Calculated properties

r2SCAN molecular dynamics predicts that the recoil ejection of C from the surface of free-standing single-layer graphene (kick along the outward normal to the C atom, which has 3 C-C bonds to the surface and is outermost, 3.91 nm² cell at 0 K, one trajectory after a recoil of 21.82 eV) has a force pulling the C atom back toward the surface at 2.92 fs of 7.88 eV/Å, a force pulling the C atom back toward the surface at 6.14 fs of 10.56 eV/Å, a force pulling the C atom back toward the surface at 9.32 fs of 9.16 eV/Å, a force pulling the C atom back toward the surface at 14.07 fs of 6.81 eV/Å, a force pulling the C atom back toward the surface at 20.46 fs of 2.97 eV/Å and a force pulling the C atom back toward the surface at 27.24 fs of 1.55 eV/Å.